LaCo4Si4 in I4/m; r²SCAN; 3p-projected electron count per Si site in the occupied bands 2.8; silicon 3p band centre (filled states only, Fermi level at zero) -4.28 eV
La2TiS5 in Pnma; r²SCAN; 5d-projected electron count per La site in the occupied bands 1.8; 4f-projected electron count per La site in the occupied bands 0.2; La 4f-band center vs. VBM (occupied states) -2.05 eV; 3d-projected electron count per Ti site in the occupied bands 2.5; Ti 3d-band center vs. VBM (occupied states) -2.69 eV; 3p-projected electron count per S site in the occupied bands 4.6
C24H34Cl2N4NiO4P2S4 in P-1; r2SCAN+rVV10; 2p-projected electron count per N site in the occupied bands 3.7; N 2p-band center vs. VBM (occupied states) -5.97 eV; 1s-projected electron count per H site in the occupied bands 0.7; H 1s-band center vs. VBM (occupied states) -6.25 eV; 3d-projected electron count per Ni site in the occupied bands 8.7; Ni 3d-band center vs. VBM (occupied states) -0.90 eV
CuMnPtO6 in C2/c; r2SCAN+U; 2p-projected electron count per O site in the occupied bands 4.8; oxygen 2p band centre (filled states only, Fermi level at zero) -3.55 eV
Y2MnIr3Si4 in P-4m2; r²SCAN; 4d-projected electron count per Y site in the occupied bands 2.1; yttrium 4d band centre (filled states only, Fermi level at zero) -2.84 eV; 3d-projected electron count per Mn site in the occupied bands 5.7; manganese 3d band centre (filled states only, Fermi level at zero) -2.83 eV; 5d-projected electron count per Ir site in the occupied bands 8.1; iridium 5d band centre (filled states only, Fermi level at zero) -3.44 eV
Sc6Ir2In in Immm; r²SCAN; 5p-projected electron count per In site in the occupied bands 3.0; indium 5p band centre (filled states only, Fermi level at zero) -1.97 eV
Pd2GaBi in Pmmn; r²SCAN; 6s-projected electron count per Bi site in the occupied bands 1.8; bismuth 6s band centre (filled states only, Fermi level at zero) -10.91 eV; 6p-projected electron count per Bi site in the occupied bands 3.0; bismuth 6p band centre (filled states only, Fermi level at zero) -3.27 eV
Sc6ZnBi2 in P-62m; r²SCAN; 6p-projected electron count per Bi site in the occupied bands 4.1; bismuth 6p band centre (filled states only, Fermi level at zero) -3.32 eV
C2H13NO12Se2U in P-1; r2SCAN+rVV10; 2p-projected electron count per N site in the occupied bands 3.9; N 2p-band center vs. VBM (occupied states) -5.93 eV; 1s-projected electron count per H site in the occupied bands 0.5; H 1s-band center vs. VBM (occupied states) -5.20 eV; 6d-projected electron count per U site in the occupied bands 1.7; U 6d-band center vs. VBM (occupied states) -3.09 eV
Zr3MnGa3 in C2/m; r²SCAN; 4p-projected electron count per Ga site in the occupied bands 2.5; gallium 4p band centre (filled states only, Fermi level at zero) -2.35 eV
Hf3Nb2Sn3 in P6_3/mcm; r²SCAN; 5p-projected electron count per Sn site in the occupied bands 2.9; tin 5p band centre (filled states only, Fermi level at zero) -3.41 eV
PtSbSe in P2_13; r²SCAN; 5d-projected electron count per Pt site in the occupied bands 8.9; platinum 5d band centre (filled states only, Fermi level at zero) -4.08 eV; 5s-projected electron count per Sb site in the occupied bands 1.8; antimony 5s band centre (filled states only, Fermi level at zero) -9.91 eV; 5p-projected electron count per Sb site in the occupied bands 2.9; antimony 5p band centre (filled states only, Fermi level at zero) -4.42 eV
LaYAu2 in Amm2; r²SCAN; 5d-projected electron count per La site in the occupied bands 2.3; lanthanum 5d band centre (filled states only, Fermi level at zero) -2.43 eV; 4f-projected electron count per La site in the occupied bands 0.2; lanthanum 4f band centre (filled states only, Fermi level at zero) -2.25 eV; 4d-projected electron count per Y site in the occupied bands 2.0; yttrium 4d band centre (filled states only, Fermi level at zero) -2.15 eV
Sc3MgPd4 in I4/mmm; r²SCAN; 3d-projected electron count per Sc site in the occupied bands 1.8; scandium 3d band centre (filled states only, Fermi level at zero) -2.51 eV; 4d-projected electron count per Pd site in the occupied bands 9.4; palladium 4d band centre (filled states only, Fermi level at zero) -3.62 eV
Mg3NiRu2Sn3 in P-62m; r²SCAN; 5p-projected electron count per Sn site in the occupied bands 3.1; tin 5p band centre (filled states only, Fermi level at zero) -3.42 eV
Sr2LaCu4O8 in Cmmm; r²SCAN; 5d-projected electron count per La site in the occupied bands 1.2; lanthanum 5d band centre (filled states only, Fermi level at zero) -3.63 eV; 4f-projected electron count per La site in the occupied bands 0.3; lanthanum 4f band centre (filled states only, Fermi level at zero) -2.37 eV; 3d-projected electron count per Cu site in the occupied bands 9.2; copper 3d band centre (filled states only, Fermi level at zero) -2.92 eV
Y3AuSn3 in C2/m; r²SCAN; 4d-projected electron count per Y site in the occupied bands 2.1; yttrium 4d band centre (filled states only, Fermi level at zero) -2.08 eV; 5d-projected electron count per Au site in the occupied bands 9.6; gold 5d band centre (filled states only, Fermi level at zero) -5.37 eV; 5s-projected electron count per Sn site in the occupied bands 1.4; tin 5s band centre (filled states only, Fermi level at zero) -7.82 eV
Gd2Sc2Tl2O in I4/mmm; r²SCAN; 5d-projected electron count per Gd site in the occupied bands 1.9; gadolinium 5d band centre (filled states only, Fermi level at zero) -2.08 eV; 4f-projected electron count per Gd site in the occupied bands 7.0; gadolinium 4f band centre (filled states only, Fermi level at zero) -5.84 eV; 3d-projected electron count per Sc site in the occupied bands 1.7; scandium 3d band centre (filled states only, Fermi level at zero) -2.37 eV
Lu2GeO5 in Pnma; r²SCAN; 4p-projected electron count per Ge site in the occupied bands 1.0; Ge 4p-band center vs. VBM (occupied states) -4.40 eV; 2p-projected electron count per O site in the occupied bands 5.0; O 2p-band center vs. VBM (occupied states) -2.35 eV
Sc5IrCu4 in P4/mmm; r²SCAN; 3d-projected electron count per Sc site in the occupied bands 1.9; scandium 3d band centre (filled states only, Fermi level at zero) -2.14 eV; 5d-projected electron count per Ir site in the occupied bands 8.1; iridium 5d band centre (filled states only, Fermi level at zero) -3.13 eV; 3d-projected electron count per Cu site in the occupied bands 9.7; copper 3d band centre (filled states only, Fermi level at zero) -3.37 eV
LaSc2Au4Zn in R-3m; r²SCAN; 5d-projected electron count per La site in the occupied bands 2.2; lanthanum 5d band centre (filled states only, Fermi level at zero) -2.22 eV; 4f-projected electron count per La site in the occupied bands 0.2; lanthanum 4f band centre (filled states only, Fermi level at zero) -2.21 eV; 3d-projected electron count per Sc site in the occupied bands 1.9; scandium 3d band centre (filled states only, Fermi level at zero) -2.46 eV
Cu2HgSiTe2Se2 in Fmm2; r2SCAN+rVV10; 3d-projected electron count per Cu site in the occupied bands 9.8; Cu 3d-band center vs. VBM (occupied states) -2.13 eV; 5d-projected electron count per Hg site in the occupied bands 10; Hg 5d-band center vs. VBM (occupied states) -7.34 eV; 3p-projected electron count per Si site in the occupied bands 2.4; 5s-projected electron count per Te site in the occupied bands 1.8
LiBaNpF8 in P1; r2SCAN+U; 5p-projected electron count per Ba site in the occupied bands 5.9; Ba 5p-band center vs. VBM (occupied states) -9.38 eV; 6d-projected electron count per Np site in the occupied bands 1.3; Np 6d-band center vs. VBM (occupied states) -3.70 eV; 5f-projected electron count per Np site in the occupied bands 3.3; Np 5f-band center vs. VBM (occupied states) -1.53 eV
La2Co3IrP4 in P-4m2; r²SCAN; 5d-projected electron count per Ir site in the occupied bands 8.0; iridium 5d band centre (filled states only, Fermi level at zero) -3.40 eV; 3p-projected electron count per P site in the occupied bands 3.6; phosphorus 3p band centre (filled states only, Fermi level at zero) -4.43 eV
La2IrPt3Sb4 in P-4m2; r²SCAN; 5d-projected electron count per La site in the occupied bands 2.1; lanthanum 5d band centre (filled states only, Fermi level at zero) -2.66 eV; 4f-projected electron count per La site in the occupied bands 0.2; lanthanum 4f band centre (filled states only, Fermi level at zero) -1.82 eV; 5d-projected electron count per Ir site in the occupied bands 8.2; iridium 5d band centre (filled states only, Fermi level at zero) -2.45 eV
SrIrSn3 in I4mm; r²SCAN; 5d-projected electron count per Ir site in the occupied bands 8.3; iridium 5d band centre (filled states only, Fermi level at zero) -2.64 eV; 5s-projected electron count per Sn site in the occupied bands 1.5; tin 5s band centre (filled states only, Fermi level at zero) -7.31 eV; 5p-projected electron count per Sn site in the occupied bands 2.8; tin 5p band centre (filled states only, Fermi level at zero) -2.97 eV
YCu2AlGe in I4mm; r²SCAN; 4d-projected electron count per Y site in the occupied bands 2.2; yttrium 4d band centre (filled states only, Fermi level at zero) -2.35 eV; 3d-projected electron count per Cu site in the occupied bands 9.7; copper 3d band centre (filled states only, Fermi level at zero) -3.49 eV; 3p-projected electron count per Al site in the occupied bands 2.5; aluminum 3p band centre (filled states only, Fermi level at zero) -2.96 eV
C14H28N2O12Zn in P-1; r2SCAN+rVV10; 2p-projected electron count per N site in the occupied bands 3.6; N 2p-band center vs. VBM (occupied states) -4.28 eV; 1s-projected electron count per H site in the occupied bands 0.5; H 1s-band center vs. VBM (occupied states) -5.99 eV; 3d-projected electron count per Zn site in the occupied bands 10; Zn 3d-band center vs. VBM (occupied states) -3.65 eV
CrMn2Pt9 in P4/mmm; r²SCAN; 3d-projected electron count per Cr site in the occupied bands 4.9; chromium 3d band centre (filled states only, Fermi level at zero) -2.21 eV; 3d-projected electron count per Mn site in the occupied bands 5.5; manganese 3d band centre (filled states only, Fermi level at zero) -2.92 eV; 5d-projected electron count per Pt site in the occupied bands 9.0; platinum 5d band centre (filled states only, Fermi level at zero) -3.56 eV
C4H8Cl4NOP in P21/c; r2SCAN+rVV10; 2p-projected electron count per O site in the occupied bands 4.9; O 2p-band center vs. VBM (occupied states) -2.67 eV; 2p-projected electron count per N site in the occupied bands 3.6; N 2p-band center vs. VBM (occupied states) -4.13 eV; 3p-projected electron count per Cl site in the occupied bands 5.2; Cl 3p-band center vs. VBM (occupied states) -2.37 eV
NH4Sb4F13 in I-4; r²SCAN; 5p-projected electron count per Sb site in the occupied bands 1.1; Sb 5p-band center vs. VBM (occupied states) -3.50 eV; 2p-projected electron count per F site in the occupied bands 5.6; F 2p-band center vs. VBM (occupied states) -3.14 eV
Sc4InN2S in P-6m2; r²SCAN; 2p-projected electron count per N site in the occupied bands 4.2; nitrogen 2p band centre (filled states only, Fermi level at zero) -4.16 eV; 3p-projected electron count per S site in the occupied bands 4.8; sulfur 3p band centre (filled states only, Fermi level at zero) -4.75 eV